- Pb₃GeS₄ (R-3m): PET-MAD-S 1.6 (machine-learned potential) lowest zone-center optical phonon frequency (negative if imaginary) -70.46 cm^-1
- Mg₃Cd₂STe₄ (R3m): AM05 E_form -0.65 eV/atom
- Y₂Br₄ICl (Cm): rVV10 (remark: doubtful) average electron effective mass 0.93 m_0
- Pb₃SnSTeSe₂ (Pmm2), uniaxially strained by +2% along [100]: DFT-r2SCAN a-axis length 4.449 angstrom, b-axis lattice constant 8.624 angstrom, unit-cell parameter c 6.296 angstrom, calculated density 7.272 g/cc, nearest-neighbor distance averaged over all atoms 2.952 angstrom, avg. transverse strain εT -0.760 %
- Ni₃Co (R-3m), biaxially strained by +2.4% in the (0001) plane, cell otherwise fixed: MACE-MPA-0 (machine-learned potential) strain energy 18.43 meV per atom, average in-plane stress (σxx + σyy)/2 (tensile > 0) 10.47 GPa
- CuCdLa₂ (P4/mmm): PET-OMat-S (machine-learned potential) lowest zone-center optical phonon frequency (negative if imaginary) 64.84 cm^-1
- AlBNP (Pmc2₁), biaxially strained by +1.5% in the (100) plane: PBE0 calculated Eg^dir 2.651 eV
- In₃MgBa₂ (Cm): HISS+SOC D(E) averaged from about 0.2 eV below to about 0.2 eV above EF 0.400 states/eV per atom
- AuBa₂Sb (P4/mmm): vdW-DF3-opt1 D(E) averaged from about 0.2 eV below to about 0.2 eV above EF 0.342 states/eV per atom, mean Fermi velocity ⟨vF⟩ 4.965 10⁵ m/s, energy relative to the Fm-3m phase 87.78 meV per atom
- TaLu₂LiO₆ (P2₁/c): DFT-r2SCAN (remark: doubtful) hole eff. mass (directional harmonic avg.) 2.312 m_0
- GaGeO₃ (P-31m): PET-OMat-S (machine-learned potential) elastic tensor component C44 25.51 GPa, Poisson's ratio from the Hill-averaged bulk and shear moduli 0.310, aggregate compressional wave velocity VP 6.044 km/s, transverse sound velocity vt of the polycrystalline aggregate 3.172 km/s, θD from elastic constants 447.9 K
- RhNaRb₂Br₆ (P-3m1): DFT (LDA) low-frequency dielectric constant 6.9